formula	symmetry	system	functional	unrelaxed formation energy E<sub>f</sub> [eV]
B19 MoPt	-	neutral vacancy on the Pt sublattice, Pt-rich	r2SCAN meta-GGA	3.38
intermetallic Sr<sub>3</sub>Ag<sub>2</sub>Zn<sub>9</sub>	Immm	neutral vacancy on the Ag sublattice, Ag-rich	r2SCAN meta-GGA	1.20
barium copper antimonide BaCuSb	P6<sub>3</sub>/mmc	neutral vacancy on the Sb sublattice, Sb-rich	r2SCAN+rVV10	4.21
half-Heusler MgNiBi	F-43m	neutral vacancy on the Bi sublattice, Bi-rich	r2SCAN meta-GGA	3.28
hafnium niobium oxide Hf<sub>3</sub>NbO	Pm-3m	neutral vacancy on the Nb sublattice, Nb-rich	r2SCAN meta-GGA	3.17
intermetallic Sc<sub>2</sub>Mg<sub>3</sub>Cu<sub>2</sub>	Cmmm	neutral vacancy on the Sc sublattice, Sc-rich	r2SCAN meta-GGA	2.55
chromium vanadium sulfide CrV<sub>2</sub>S<sub>4</sub>	C2/m	neutral vacancy on the vanadium sublattice, V-rich	r2SCAN meta-GGA	3.45
MgAlON	Pca2<sub>1</sub>	neutral vacancy on the Al sublattice, Al-rich	r2SCAN meta-GGA	10.71